First-principles data

CsInBr2 [R-3m] / DFT (PBEsol) / elastic stiffness constant C33: 19.93 GPa / elastic stiffness constant C44: 11.39 GPa / VRH Poisson's ratio: 0.342 / polycrystalline longitudinal elastic wave velocity v_l: 2.409 km/s / transverse elastic wave velocity in the polycrystal: 1.182 km/s / Debye characteristic temperature from elastic data: 115.4 K